gaseous bis(hexafluoroacetylacetonato)palladium (Pd(hfac)2), C atom (bonded to O and 2 C; one of 4 alike), gas phase, single molecule / r²SCAN+rVV10 / bond length d(C-O): 1.26 angstrom / shortest C-C bond distance: 1.39 angstrom / largest bond length d(C–C): 1.54 angstrom
beta-Ga2O3 [C2/m], C on O's site next to Ti on Ga's site, charge +1, at a 3-fold site of O and a 6-fold site of Ga, Cs symmetry / RPBE at r²SCAN's lattice / carbon–oxygen bond distance in the defect center: 1.549 angstrom
bare Ge(100) in the p(2×2) buckled-dimer reconstruction, C atom (bonded to O and 2 C, and to Ge of the surface) of intact adsorbed acetylacetone (enol), adsorbate coverage of 0.78 per nm² / r²SCAN+rVV10 / bond length d(C-O): 1.43 angstrom / shortest C-C bond distance: 1.49 angstrom / largest bond length d(C–C): 1.51 angstrom / length of the C-Ge bond to the substrate: 2.05 angstrom / height z (z = 0 at the top heavy atom of the adsorbate-free surface): 1.6 angstrom
Ir(111) slab with a p(2×2) array of O adatoms in threefold fcc positions (¼ monolayer), C atom (in C5MoO5; bonded to O, and to O and Ir of the surface) of reacted Mo(CO)6 (split into C5MoO5 (on Ir and O) and CO (on Ir)), adsorbate coverage of 0.98 per nm² / r²SCAN+rVV10 (remark: other products may be lower) / bond length d(C-O): 1.26 angstrom / length of the C-O bond to the substrate: 1.27 angstrom / length of the C-Ir bond to the substrate: 2.07 angstrom / height z (z = 0 at the top heavy atom of the adsorbate-free surface): 0.8 angstrom